First-principles data

FeCo4Ni3B4 (Amm2) by r2SCAN -> DOS within ~0.4 eV of EF 0.629 states/eV per atom, near-EF spin polarization -52.32 %, maximum local spin moment 2.716 μ_B
NbMoO4 (I-4m2) by TM -> DOS within ~0.4 eV of EF 0.278 states/eV per atom
orthorhombic W5Mo3 (Pmm2) by r2SCAN+SOC -> DOS within ~0.4 eV of EF 0.475 states/eV per atom
epsilon-Fe, substitutional Ga impurity (Ga_Fe), 1 in 36 by PBEsol (remark: doubtful: it relaxed to a cell whose proportions differ from the given one's by over 8%) -> DOS within ~0.4 eV of EF 1.202 states/eV per atom, near-EF spin polarization 1.16 %, M_tot per cell 3.436 μ_B, maximum local spin moment 1.048 μ_B